Task: estimate the PBE result for SnGeSi2O8 (space group P1).
Answer: energy of mixing from SnSiO4 and GeSiO4 in the C2 structure -5.988 meV/atom